Calculated properties

Task: estimate the r2SCAN+rVV10 result for a PbS(100) (Fm-3m)/C(111) (Fd-3m) stack.
Answer: d_min (film–substrate) 1.85 Å